4H-SiC (P63mc) with S on 6.25% of the Si sites (3.0×10²¹ cm⁻³), periodic array of neutral dopants, site beside 4 C (quasi-cubic), at the undoped r2SCAN lattice, site symmetry m, no spin-orbit coupling by TASK on r2SCAN geometries (remark: not checked against measurements) → dopant-induced shift of the lowest CBM sublevel -0.304 eV, fraction of conduction-band-edge spectral weight in the lowest of the split levels 24 %, change in energy on doping of the second-lowest level arising from the conduction band edge splitting -0.111 eV, Bloch spectral weight of the next-to-lowest level of the split CB edge 21 %, doping-induced shift of the third-lowest sublevel of the split conduction band edge -0.061 eV, share of spectral weight in the third-lowest sublevel of the split CBM 25 %
HfS₂ (P-3m1) with 4.17% of the Hf sites occupied by Re (6.2×10²⁰ cm⁻³), layered bulk crystal, periodic neutral dopants, pristine r2SCAN+rVV10 cell, no SOC by TASK on r2SCAN+rVV10 geometries (remark: not checked against measurements) → doping-induced shift of the lowest level of the split conduction band edge (minority spin) -0.161 eV, spectral weight, lowest split CBM level (minority spin) 22 %, shift due to doping of the second-lowest minority-spin level arising from the splitting of the conduction band minimum (CBM) -0.119 eV, share of the conduction-band-edge spectral weight in its second-lowest split component (minority spin) 46 %, energy shift with doping of the third-lowest level split from the conduction band edge (minority spin) 0.098 eV, w3 of the split conduction band minimum (minority spin) 23 %
Ge-doped InSb (F-43m, 4.5×10²⁰ cm⁻³, 3.12% of In sites substituted), without spin-orbit coupling, r2SCAN+rVV10 cell size and shape kept as before doping, periodically spaced neutral dopants by HSE06 on r2SCAN geometries (remark: not checked against measurements) → dopant-induced shift of the lowest CBM sublevel -0.252 eV, fraction of conduction-band-edge spectral weight in the lowest of the split levels 77 %, change in energy on doping of the second-lowest level arising from the conduction band edge splitting 0.412 eV, Bloch spectral weight of the next-to-lowest level of the split CB edge 19 %
C-substituted InAlP₂ (P-4m2, 12.5% of the In sublattice, dopant concentration 1.4×10²¹ cm⁻³), ordered alloy host, neutral periodic dopants, undoped r2SCAN lattice kept, Wyckoff site symmetry m, no SOC by r²SCAN (remark: not checked against measurements; another form is close in energy, and other methods may prefer it) → doping-induced shift of the lowest level of the split conduction band edge (minority spin) -0.734 eV, spectral weight, lowest split CBM level (minority spin) 15 %, shift due to doping of the second-lowest minority-spin level arising from the splitting of the conduction band minimum (CBM) 0.039 eV, share of the conduction-band-edge spectral weight in its second-lowest split component (minority spin) 44 %, energy shift with doping of the third-lowest level split from the conduction band edge (minority spin) 0.304 eV, w3 of the split conduction band minimum (minority spin) 8 %
P63mc 4H-SiC with 2.78% V occupancy of the C sublattice (1.3×10²¹ cm⁻³), neutral dopants in a periodic cell, on a hexagonal site adjacent to 4 Si, pure-host r2SCAN lattice, site symmetry m, spin-orbit coupling excluded by HSE06 on r2SCAN geometries (remark: not checked against measurements; another form is close in energy, and other methods may prefer it) → dopant-induced energy shift of the lowest level arising from conduction-band-edge splitting in the majority-spin channel -0.134 eV, spectral weight of the lowest sublevel of the split conduction band edge (majority spin) 66 %, majority-spin energy shift due to doping of the second-lowest-lying level of the split conduction band bottom 0.247 eV, majority-spin spectral weight of the second-lowest split conduction-band-edge level 20 %
α-Ga₂O₃:Sb (R-3c) with Sb_Ga on 6.25% of Ga sites, 2.6×10²¹ cm⁻³, periodic charge-neutral doping, pristine r2SCAN lattice constants, SOC not included by r²SCAN (remark: not checked against measurements; the conduction band edge is ill-defined) → dopant-induced shift of the lowest CBM sublevel -1.353 eV, fraction of conduction-band-edge spectral weight in the lowest of the split levels 48 %, change in energy on doping of the second-lowest level arising from the conduction band edge splitting 0.772 eV, Bloch spectral weight of the next-to-lowest level of the split CB edge 50 %
InGaZnO4 (R3m) with Tl on 6.25% of the Ga sites (7.7×10²⁰ cm⁻³), crystal with Ga and Zn in separate layers, periodic array of neutral dopants, at the undoped r2SCAN lattice, no spin-orbit coupling by TASK on r2SCAN geometries (remark: not checked against measurements) → dopant-induced shift of the lowest CBM sublevel -0.195 eV, fraction of conduction-band-edge spectral weight in the lowest of the split levels 92 %, change in energy on doping of the second-lowest level arising from the conduction band edge splitting 1.359 eV, Bloch spectral weight of the next-to-lowest level of the split CB edge 7 %